{"formula": "PbNi3SnS2", "sg": "No. 166", "case": "+2.4% (0001) biaxial strain", "xc": "SevenNet-l3i5 (machine-learned potential)", "V/N [Å^3/atom]": 18}